First-principles data

## Mg2Y (space group Cmcm), H interstitial
r²SCAN results
H-induced change in net cell magnetic moment (one atom added): -0.91 μ_B

## Be4CuPt (space group F-43m), H interstitial
r²SCAN results
H-induced change in net cell magnetic moment (one atom added): 0.00 μ_B

## C2HfN2TaZr2 (space group Cmmm), H interstitial
r²SCAN results
H-induced change in net cell magnetic moment (one atom added): 0.00 μ_B

## BiNb5TaTe (space group Pmm2), H interstitial
r²SCAN results
H-induced change in net cell magnetic moment (one atom added): 0.00 μ_B

## In4PbTe3 (space group I4/mcm), H interstitial
r²SCAN+rVV10 results
H-induced change in net cell magnetic moment (one atom added): 0.00 μ_B

## Al9TaTi2 (space group I4/mmm), H interstitial
r²SCAN results
H-induced change in net cell magnetic moment (one atom added): 0.00 μ_B

## Al3B12NbTa2 (space group P6/mmm), H interstitial
r²SCAN results
H-induced change in net cell magnetic moment (one atom added): 0.00 μ_B

## Ca6Cu22Mg (space group I4mm), H interstitial
r²SCAN results
H-induced change in net cell magnetic moment (one atom added): 0.00 μ_B

## N2ScZr (space group I41/amd), H interstitial
revTPSS results
H-induced change in net cell magnetic moment (one atom added): 0.00 μ_B

## C3Nb2Ti (space group Immm), H interstitial
r²SCAN results
H-induced change in net cell magnetic moment (one atom added): 0.00 μ_B

## GaNi6Pt (space group Fm-3m), H interstitial
r²SCAN results
H-induced change in net cell magnetic moment (one atom added): -0.75 μ_B
loss of net moment upon insertion of a single hydrogen atom: 0.75 μ_B

## Co2FeGe4 (space group C2/m), H interstitial
r²SCAN results
H-induced change in net cell magnetic moment (one atom added): 1 μ_B

## Be2CuPt (space group P4/mmm), H interstitial
r²SCAN results
H-induced change in net cell magnetic moment (one atom added): 0.00 μ_B

## BBe3N3 (space group R3m), H interstitial
r²SCAN results
H-induced change in net cell magnetic moment (one atom added): 1 μ_B

## XA-type CoFe2Si, H interstitial
r²SCAN results
H-induced change in net cell magnetic moment (one atom added): 0.88 μ_B

## AlFeNi4 (space group P4/mmm), H interstitial
r²SCAN results
H-induced change in net cell magnetic moment (one atom added): -0.76 μ_B
loss of net moment upon insertion of a single hydrogen atom: 0.76 μ_B

## L12 Fe3Ga, H interstitial
r²SCAN results
H-induced change in net cell magnetic moment (one atom added): 0.01 μ_B
loss of net moment upon insertion of a single hydrogen atom: -0.01 μ_B

## B4Nb3 (space group Immm), H interstitial
r²SCAN results
H-induced change in net cell magnetic moment (one atom added): 0.00 μ_B

## PtSnTe (space group Pbca), H interstitial
BEEF-vdW results
H-induced change in net cell magnetic moment (one atom added): 0.00 μ_B

## AuIn2 (space group Fm-3m), interstitial H
r²SCAN results
H-induced change in net cell magnetic moment (one atom added): 0.00 μ_B

## Mo5N9Ta (space group Cm), H interstitial
r²SCAN results
H-induced change in net cell magnetic moment (one atom added): 0.00 μ_B

## CHfN2Zr2 (space group Immm), H interstitial
r²SCAN results
H-induced change in net cell magnetic moment (one atom added): 0.00 μ_B

## Y5Ni2Sb (space group I4/mcm), interstitial H
r²SCAN results
H-induced change in net cell magnetic moment (one atom added): 0.00 μ_B

## B2Co3Zr (space group R-3m), H interstitial
r²SCAN results
H-induced change in net cell magnetic moment (one atom added): 0.00 μ_B

## Ge6Lu2Pt (space group C2/m), H interstitial
r²SCAN results
H-induced change in net cell magnetic moment (one atom added): 0.00 μ_B

## C2TaZr (space group I41/amd), H interstitial
r²SCAN results
H-induced change in net cell magnetic moment (one atom added): 0.00 μ_B

## CoPd2 (space group P4/nmm), H interstitial
r²SCAN results
H-induced change in net cell magnetic moment (one atom added): -0.47 μ_B

## Ni2SnY5 (space group I4/mcm), H interstitial
r²SCAN results
H-induced change in net cell magnetic moment (one atom added): -0.49 μ_B

## As3Ru4Sb (space group Pm), H interstitial
r²SCAN results
H-induced change in net cell magnetic moment (one atom added): 0.99 μ_B

## CuAlTe2 (space group I-42d), interstitial H
r²SCAN+rVV10 results
H-induced change in net cell magnetic moment (one atom added): 0.00 μ_B

## Al3Ni4Sc2 (space group Cmce), H interstitial
r²SCAN results
H-induced change in net cell magnetic moment (one atom added): 0.00 μ_B

## CaNa4Pd15 (space group P4/mmm), H interstitial
BEEF-vdW results
H-induced change in net cell magnetic moment (one atom added): 0.00 μ_B